Q: What does r²SCAN give for orthorhombic Li$_{5}$NCl$_{2}$ (Immm)?
A: The volume is 15 Å³ per atom.